Computed values

Compound  Space group  Theory  Energy of mixing from LiCu2TaSe4 and LiCu2TaS4 in the P-42m structure [meV/atom]
LiCu2TaSe3S  Cm  hybrid DFT (HSE06)  -2.229